Computed values

With PBE+D3(BJ), we obtain for a two-dimensional (2D) nanosheet of TaMoS2Se2 (Pm, no. 6) (2 ML) a cleavage energy E_cl of 0.6 J/m^2.